| Formula | Symmetry | Case | Method | Average nearest-neighbor distance [angstrom] | Slab thickness between the outermost nuclei [angstrom] | Minimum interatomic distance [angstrom] |
|---|---|---|---|---|---|---|
| V2N | I41/amd | (110) surface, 5.6 Å film | PBEsol | 1.886 | 4.255 | 1.822 |
| trigonal Cd<sub>2</sub>ZnTe<sub>3</sub> | P3m1 | (11-20) surface plane, thickness t = 4.6 Å | PBE | 2.697 | 2.949 | 2.597 |